First-principles data

Within DFT-r2SCAN, Nb2Pd [Fmmm] (+1% biaxial strain in the (100) plane, other dimensions held) (remark: without LO-TO splitting) is found to have a top zone-centre optical mode of 218 1/cm.

Within MACE-MPA-0 (machine-learned potential), Cs2ScAlTe4 [C2] (+1% biaxial strain in the (001) plane) is found to have a mean atomic volume of 45.1 Å³ per atom.

Within DFT-PBEsol, rhombohedral Al2 B1 Ga1 P4 [R3m, #160] ((0001) biaxial strain, ε = -1.2%) is found to have an E_strained − E_unstrained of 3.271 meV atom⁻¹ and an average in-plane normal stress (+ tensile, − compressive) of -2.450 GPa.

Within vdW-DF-cx, trigonal Au1 Hf1 Ti1 [P-3m1, #164] is found to have a mean atomic volume of 17.7 Å³ per atom.